When the (010) surface of silver(I) disulfate (Ag₂S₂O₇) [P1̄] (O-terminated, with O beneath) is calculated with r²SCAN, the surface formation energy is 0.28 J m⁻².
We ran HSE on Al on Zr's site next to Sc on Hf's site in HfZrO4 [Pc] (an ordered alloy) (remark: Al_Zr–Sc_Hf can rearrange into a lower defect) and found that its magnetic moment (q = -2) is 0 μB.
We ran r²SCAN+rVV10 on a single silicon impurity atom in In₃Te₄ [R3̄m] (remark: it replaces In) and found that its dissolution energy at saturation is 0.65 eV and its solute-induced volume change is -10.6 Å³ per solute atom.
We ran HSE on AuBaSbTe₃ (001) [P2₁/m] (Te-terminated, with Sb, Te and Ba beneath, from the bulk band edges) and found that its IP is 5.06 eV.